Q: What does rev-vdW-DF2 give for atomic H adsorbed on Mo(110) precovered with 9.1 O per nm² (1.75 nm² cell)?
A: The nearest-neighbour H_ads–Mo_surf distance is 1.89 angstrom.